Computed values

DFT-r2SCAN gives TbMnB4 (#55) a bulk modulus of 191 GPa.
DFT-r2SCAN predicts that SrPdCuP2 (#119) has a colour CIELAB (L*) of 70, a colour CIELAB (a*) of 1, a colour CIELAB (b*) of 3 and a colour CIELAB (C*) of 4.
DFT-r2SCAN predicts that TaRh2Pt6 (P42/mnm) has a volume of 15.1 Å³ per atom.
DFT-r2SCAN predicts that BiSc6Se3S2 (#12) has a states at Fermi level with spin-orbit coupling of 0.47 per eV per atom.